interstitial F in amorphous In-Ga-Zn oxide (In:Ga:Zn = 1:1:2) (at a site where it rests at charge -1 as a fluoride ion, with F bonded to Zn at 2.01 Å, In at 2.16 Å, Fermi level at the conduction band minimum, against ½F2) was studied in r2SCAN (remark: a learned potential made the glass; not checked against measurements; one site in one model), where its formation energy (charge -1) equals -3.50 eV.

Within TASK on r²SCAN geometries, diamond (Fd-3m) with N on 1.56% of the C sites (2.8×10²¹ cm⁻³) (periodic array of neutral dopants, at the undoped r2SCAN lattice, site symmetry 3m, no spin-orbit coupling) (remark: not checked against measurements) is found to have a calculated mean energy of the majority-spin impurity band in the gap (above the valence band edge) of 2.20 eV, a calculated bottom of the majority-spin impurity band in the gap (above the valence band edge) of 1.74 eV, a calculated top of the majority-spin impurity band in the gap (above the valence band edge) of 2.37 eV, a filling of the majority-spin impurity band in the gap of 100 %, a share on N of the majority-spin impurity band in the gap of 27 % and a share on N's neighbors of the majority-spin impurity band in the gap of 47 %.

An In atom (with a share of the trapped electrons; neighbours O at 2.21, 2.24, 2.30, 2.47 and 2.63 Å; nearest metal Zn at 2.73 Å; 3.31 Å from the defect) at interstitial H (charge -1; as a hydroxyl; nearest metals Ga at 2.3 Å, Ga at 2.8 Å, In at 2.9 Å, Zn at 2.9 Å and In at 3.3 Å) in In-Ga-Zn oxide (amorphous, 2:2:1 metal atomic ratio) was studied in r2SCAN (remark: such values missed their lab check, which had only other elements; a learned potential made the glass; metals trap two of the electrons, and in HSE06 such forms are almost never as stable as charge +1; includes a lasting rearrangement of the glass), where its quadrupole coupling C_Q of ¹¹⁵In equals -316 MHz and its field-gradient asymmetry η equals 0.29.

Within HSE06 on r²SCAN geometries, interstitial Cu in amorphous CaMgSi2O6 (net charge -1, Fermi energy at midgap, cell average over ground-state sites) (remark: not checked against measurements; a learned potential made the glass) is found to have a solution energy (against a free Cu atom) of 0.66 eV.

Within transition-state theory on rev-vdW-DF2//r²SCAN+rVV10, the reaction O-H* + HfCpCl3 → O-HfCl3* + CpH (HfCpCl3 = trichloro(cyclopentadienyl)hafnium) on TiN(111) terminated by a full O overlayer where the next N plane would sit, with one H per three O (10 Pa gas pressure, 0.93 nm² cell) (remark: this method missed its lab check on sticking probabilities; with estimated vibrations) is found to have a log10 of the net rate per site in s⁻¹, ignoring competing reactions (150 °C) of -3.1, a log10 of the net rate per site in s⁻¹, ignoring competing reactions (250 °C) of -2.9, a log10 of the net rate per site in s⁻¹, ignoring competing reactions (350 °C) of -2.8 and a log10 of the net rate per site in s⁻¹, ignoring competing reactions (450 °C) of -2.6.

Within r²SCAN-D4/SMD//B3LYP-D4, bond-breaking attack by aqueous OH⁻, with N(CH3)4⁺ present, on the Si–O bond of the low-k SiOCH model cluster Si(CH3)3–OSiH3 (1 M pre-complexed etchant, +3 explicit H2O, associative route) (remark: this method missed its lab check) is found to have a Gibbs energy barrier at 25 °C (largest rise from the reactants or any minimum reached first) of 71.5 kJ/mol and a log10 of the Eyring rate per bond in s⁻¹ (25 °C, 1 mol/L of preassociated etchant) of 0.3.

Within r²SCAN-D4/SMD//B3LYP-D4, the aqueous cleavage of the Si-Si bond of SiH3-SiH3 (a cluster model of silicon) by water (3 additional explicit water molecules, pure water, direct pathway without an adduct) (remark: this method missed its lab check; the change with temperature is unreliable) is found to have a log10 of the Eyring rate per bond in s⁻¹ (80 °C, in pure water) of -6.7 and a log10 of the Eyring rate per bond in s⁻¹ (160 °C, in pure water) of -4.4.

BaTiO3 (perovskite, 8 f.u.) with H interstitial (×2) and Ba vacancy (×1) defects (lowest-energy configuration found, zero stress, space group P1, pseudocubic axes with a ≤ b ≤ c) was studied in LDA (remark: not checked against measurements; includes local shifts around the defects), where its mean polar displacement of Ti along a equals 0.021 Å, its mean polar displacement of Ti along b equals 0.096 Å and its mean polar displacement of Ti along c equals 0.104 Å.

the formation of [Sn(HO2)(OH)5]²⁻ from [Sn(OH)6]²⁻ and H2O2 in aqueous solution with release of H2O (ligand, in any protonation state: peroxide) was studied in ωB97M-V/SMD//B3LYP-D4 with 12 explicit outer waters plus a DLPNO-CCSD(T) correction found without them (remark: not checked against measurements, and ωB97M-V/SMD's mean absolute error on binding constants is 1.8 log units), where its log10 of the equilibrium constant at 25 °C equals 2.9.

Within DD-PBE0 on r²SCAN geometries, an additional lanthanum atom in an amorphous SiOCN matrix containing 11% hydrogen (midgap Fermi level) (remark: not checked against measurements; the glass is a bond-switching model) is found to have a most stable charge state of 1 e.

the gas-phase reaction vtms → CH3CHCH2 + Si(CH3)2 (vtms: vinyltrimethylsilane, SiC5H12) was studied in RPBE//PBE0-D3(BJ) (remark: not checked against measurements), where its reaction enthalpy at 298 K equals 222.6 kJ/mol.

a rearranged form of bare C54-TiSi2(001), after adsorbing 5.1 H per nm² (1.57 nm^2 surface supercell) was studied in r²SCAN+rVV10, where its work function equals 4.59 eV and its change in work function from the unmodified surface equals 0.08 eV.

A surface F atom (bonded to Al; accepting an H bond from Cl; 0.4 Å above the adsorbate-free surface's top heavy atom) beside intact adsorbed HCl on amorphous Al2O3 with a surface fluorine density of 7.2 nm⁻² (adsorption density 0.90 nm⁻²) was studied in r²SCAN ΔSCF on r²SCAN+rVV10 geometries (remark: its lab check passed, but had no case like this; one small patch, and a learned potential made the glass; the surface is metastable, as it has a lower form; a bond of the surface opens), where its core-level F 1s binding energy (from the vacuum level of the adsorbate-free surface, calibrated to one measured line) equals 691.97 eV.

Lu5Ge3 (P63/mcm, No. 193) (after r2SCAN structural relaxation) was studied in r²SCAN+SOC, where its ballistic conductance per area (across the (0001) plane) equals 0.221 ×10¹⁵ S/m², its ballistic conductance per area (across the (10-10) plane) equals 0.171 ×10¹⁵ S/m², its ballistic conductance per area (across the (11-20) plane) equals 0.172 ×10¹⁵ S/m² and its ballistic conductance per area (across the (10-11) plane) equals 0.204 ×10¹⁵ S/m².

the gas-phase abstraction Mo((CH3)3CN)2(N(CH3)2)2 + H → Mo(CH3C(CH2)(CH3)N)((CH3)3CN)(N(CH3)2)2 + H2 was studied in transition-state theory with Eckart tunneling on ωB97M-V//ωB97X-D3(BJ) (remark: not checked against measurements), where its log10 of the rate constant in cm³ molecule⁻¹ s⁻¹ (100 °C, high-pressure limit) equals -16.1, its log10 of the rate constant in cm³ molecule⁻¹ s⁻¹ (200 °C, high-pressure limit) equals -14.9, its log10 of the rate constant in cm³ molecule⁻¹ s⁻¹ (300 °C, high-pressure limit) equals -14.1 and its log10 of the rate constant in cm³ molecule⁻¹ s⁻¹ (400 °C, high-pressure limit) equals -13.5.

SiH3CH2CHCH2/RhSi(011) (MnP-type, Si-terminated, axes b < a < c) was studied in detailed balance with unit sticking on rev-vdW-DF2 (remark: this method missed its lab check on binding energies), where its log10 of the desorption rate constant in s⁻¹ (200 °C) equals 7.9, its log10 of the desorption rate constant in s⁻¹ (300 °C) equals 9.8 and its log10 of the desorption rate constant in s⁻¹ (400 °C) equals 11.0.

Within RPBE on rescaled r²SCAN geometries, Ag (Fm-3m) (remark: not checked against measurements) is found to have a bulk ballistic conductance per area at 300 K (along [1-21]) of 0.829 ×10¹⁵ S/m².

gaseous MoO2ClI (name: chloroiododioxomolybdenum) was studied in ωB97M-V//ωB97X-D3(BJ), where its I 5p share of the orbital emptied by vertical ionization equals 92 %, its O 2p share of the orbital emptied by vertical ionization equals 6 % and its root-mean-square radius of the orbital emptied by vertical ionization equals 1.6 Å.

Sn2LaLi (Cmcm, No. 63) (r²SCAN geometry, c < a < b setting) was studied in r2SCAN, where its mean Fermi velocity equals 6.87 ×10⁵ m/s.

wurtzite AlN alloyed with Ca and Zr at 8.33% and 8.33% of the cation sites, respectively (unstressed, disorder represented by a single Al40Ca4Zr4N48 quasirandom cell) was studied in r2SCAN (remark: the same calculation in r2SCAN+rVV10 missed its lab check), where its electromechanical coupling kt² equals 8.9 %.

Within r²SCAN-D4//ωB97X-D3(BJ), the gas-phase ion-pair formation e⁻ + Ir(hfac)(CO) → Ir(hfac)⁻ + CO⁺ + e⁻ (hfac: hexafluoroacetylacetonato) (remark: not checked against measurements) is found to have a thermochemical threshold energy at 0 K of 15.25 eV.

the gas-phase reaction SnCl3 → SnCl2 + Cl was studied in CCSD(T)//PBE0-D3(BJ), where its bond dissociation enthalpy at 298 K equals 165.5 kJ/mol.

An In atom (neighbours O at 2.07, 2.08, 2.12, 2.14 and 2.39 Å; nearest metal Ga at 3.14 Å; 5.3 Å from the defect) at an O vacancy (charge +1; the missing O was bonded to 1 In and 2 Ga; nearest metals Ga at 1.7 Å, In at 1.9 Å, Ga at 2.3 Å, In at 2.7 Å and Ga at 3.5 Å) in amorphous In-Ga oxide (In:Ga = 1:2) was studied in HSE06 on r²SCAN geometries (remark: a learned potential made the glass; this form is never the stable one in HSE06), where its net s spin on the atom (in its PAW sphere) equals 0.002 electrons, its net p spin on the atom (in its PAW sphere) equals 0.001 electrons and its net d spin on the atom (in its PAW sphere) equals 0.000 electrons.

Within rev-vdW-DF2, the band of the umbrella of CH3 bonded to C (one mode per cell) at the reacting site after the step EtSH → SEt* + H* (EtSH dissociates at a bond to H) on adsorbate-free Cu(111) (supercell cross-section 0.9 nm²) (remark: not checked against measurements; the product may have lower forms) is found to have an infrared intensity (per cell, field normal to the surface) of 0.1 km/mol.

Bis(ethylcyclopentadienyl)ruthenium adsorbed on a full inhibitor layer of butylphosphonic acid (bound by BuPO3H2 + OH* → PC4H10O3* + H2O; 4.5 per nm²) on hydroxylated monoclinic ZrO2(-111), with 4.5 bridging OH per nm² (1.33 nm² cell) was studied in transition-state theory on ωB97M-V//r²SCAN+rVV10 (remark: not checked against measurements; the reference layer relaxed to a lower form; with estimated vibrations), where its Arrhenius activation energy of molecular desorption (250 °C) equals 0.86 eV, its log10 of the rate constant of molecular desorption in s⁻¹ (150 °C) equals 7.9, its log10 of the rate constant of molecular desorption in s⁻¹ (250 °C) equals 9.9 and its log10 of the rate constant of molecular desorption in s⁻¹ (350 °C) equals 11.2.

Within RPBE//PBE0-D3(BJ), the gas-phase reaction BH2N(CH3)2 → BN(CH3)2 + H2 (remark: not checked against measurements) is found to have a reaction enthalpy at 298 K of 292.8 kJ/mol.

The point defect Co_i in hexagonal gallium nitride (charge +1, spin 1, about C3v symmetry, nucleus: Ga with 4 N at 1.94 to 1.96 Å, 3.81 Å from the atom with the most spin, mean of 3 alike) was studied in HSE06 (remark: the isotropic part lacks core polarization), where its principal ⁶⁹Ga hyperfine value (smallest in size) equals -0.27 MHz, its principal ⁶⁹Ga hyperfine value (middle in size) equals -0.78 MHz and its principal ⁶⁹Ga hyperfine value (largest in size) equals -1.49 MHz.

Within ωB97X-D3(BJ), gaseous AsCl3⁻ (doublet, anion of: arsenic trichloride) is found to have a Hirshfeld charge on the As atom of 0.15 e, a least positive Hirshfeld charge on one Cl atom of -0.47 e, a most positive Hirshfeld charge on one Cl atom of -0.22 e, a Hirshfeld spin population on the As atom of 0.80, a lowest Hirshfeld spin population on one Cl atom of 0.06 and a highest Hirshfeld spin population on one Cl atom of 0.09.

Within harmonic transition-state theory on optB88-vdW//rev-vdW-DF2, conversion of surface-bound cyclo[C(CHCH)CH(O)CHCHCHCH] to cyclo[C(CHC)CH(O)CHCHCHCH] by O adatoms, with OH* as co-product, on Ru(10-15) (remark: the same calculation in rev-vdW-DF2 missed its lab check on barriers) is found to have a log10 of the forward rate constant in s⁻¹ (200 °C, per site at unit coverages) of -0.7, a log10 of the forward rate constant in s⁻¹ (300 °C, per site at unit coverages) of 1.7, a log10 of the forward rate constant in s⁻¹ (400 °C, per site at unit coverages) of 3.4 and a log10 of the backward rate constant in s⁻¹ (300 °C, per site at unit coverages) of -1.9.

One Ne atom in a-Si:H (10% H, H12Si108 cell) (at the diffusion bottleneck of one model cell, within a ring of 11 silicon atoms, centred 1.47 Å from the nearest atom of the undistorted glass, with a closest contact of 2.11 Å between Ne and H) was studied in r²SCAN on r²SCAN+rVV10 geometries (remark: not checked against measurements; a learned potential made the glass; the top is approximate, as no saddle converged), where its barrier to permeation (highest point of the easiest path through the glass, relative to the free gas) equals 1.48 eV and its barrier to diffusion (highest point of the easiest path through the glass, relative to the lowest site) equals 1.29 eV.

Within r2SCAN, the point defect Pt_Hf in HZO (Pc, No. 7) (spin state with total moment 0 μB for defect charge 0 and 1 μB for defect charge -1) (remark: such energies were too low in their lab check) is found to have a vertical emission energy if radiative (electron capture at charge 0) of 0.69 eV and a vertical photoionization energy (electron release from charge -1) of 3.70 eV.

ferroelectric t-PbZr0.5Ti0.5O3(001) (P4mm) between (001)-oriented silver plates with no voltage across them (17 cation planes thick, ending in (Zr,Ti)O2, ordered alloy, fcc Ag strained to fit the film, abrupt single-domain model) was studied in LDA on r²SCAN+rVV10 geometries (remark: not checked against measurements; sensitive to the k-mesh; a band edge is near the Fermi level in r2SCAN+rVV10, so carriers may spill into the film), where its out-of-plane electric field in the film (negative if it opposes the polarization) equals -4.5 MV/cm.